| compound | space group | theory | result |
|---|---|---|---|
| NiSi2YZn | No. 119 | MACE-MPA-0 (machine-learned potential) | elastic constant C44 79.39 GPa; Poisson's ratio (Hill average) 0.251; longitudinal speed of sound in a polycrystal 6.126 km/s; transverse speed of sound in a polycrystal 3.534 km/s; elastic Debye temperature 463.1 K |
| ordered MgS0.5Te0.5 | No. 122 | PBEsol+D3 | elastic constant C44 19.88 GPa; Poisson's ratio (Hill average) 0.375; longitudinal speed of sound in a polycrystal 4.485 km/s; transverse speed of sound in a polycrystal 2.005 km/s; elastic Debye temperature 223.6 K |
| CaMg6Zn6 | No. 191 | PET-OMAD-S (machine-learned potential) | elastic constant C44 22.90 GPa; Poisson's ratio (Hill average) 0.265; longitudinal speed of sound in a polycrystal 4.704 km/s; transverse speed of sound in a polycrystal 2.660 km/s; elastic Debye temperature 333.4 K |
| Au2SrZn2 | No. 139 | MACE-MPA-0 (machine-learned potential) | elastic constant C44 20.72 GPa; Poisson's ratio (Hill average) 0.380 |
| AuBaInZn | No. 160 | PET-MAD-S 1.6 (machine-learned potential) | elastic constant C44 19.11 GPa; Poisson's ratio (Hill average) 0.311; longitudinal speed of sound in a polycrystal 3.162 km/s; transverse speed of sound in a polycrystal 1.657 km/s; elastic Debye temperature 182.3 K |
| In7GaSe8 | R3m | rVV10 | elastic constant C44 9.56 GPa; Poisson's ratio (Hill average) 0.287 |
| CsAgCdTe2 | I-4m2 | PET-OMAD-S (machine-learned potential) | elastic constant C44 7.22 GPa; Poisson's ratio (Hill average) 0.314; longitudinal speed of sound in a polycrystal 2.359 km/s; transverse speed of sound in a polycrystal 1.229 km/s; elastic Debye temperature 128.6 K |
| ScHf4Rh5 | P4/mmm | PET-MAD-S 1.6 (machine-learned potential) | elastic constant C44 41.12 GPa; Poisson's ratio (Hill average) 0.414; longitudinal speed of sound in a polycrystal 3.909 km/s; transverse speed of sound in a polycrystal 1.495 km/s; elastic Debye temperature 195.3 K |
| MgNiO3 | R-3 | DFT-r2SCAN | elastic constant C44 103.8 GPa; Poisson's ratio (Hill average) 0.273; longitudinal speed of sound in a polycrystal 8.343 km/s; transverse speed of sound in a polycrystal 4.665 km/s; elastic Debye temperature 735.7 K |
| Pb2TiSnO6 | P4/mmm | SevenNet-l3i5+D3(BJ) (machine-learned potential) | elastic constant C44 84.05 GPa; highest zone-centre vibration of the computed cell 759.7 cm⁻¹; Poisson's ratio (Hill average) 0.277; longitudinal speed of sound in a polycrystal 5.666 km/s; transverse speed of sound in a polycrystal 3.145 km/s; elastic Debye temperature 443.0 K |
| H4In4K3RbSb4 | No. 160 | PET-OMat-S (machine-learned potential) | elastic constant C44 5.52 GPa; highest zone-centre vibration of the computed cell 1355 cm⁻¹; energy of mixing from KInSbH and RbInSbH in the R3m structure 0.259 meV/atom; Poisson's ratio (Hill average) 0.287; longitudinal speed of sound in a polycrystal 2.928 km/s; transverse speed of sound in a polycrystal 1.600 km/s |
| Co5Mn | No. 123 | MEAM (force field) | elastic constant C44 93.14 GPa; Poisson's ratio (Hill average) 0.321; longitudinal speed of sound in a polycrystal 5.790 km/s; transverse speed of sound in a polycrystal 2.971 km/s; elastic Debye temperature 443.1 K |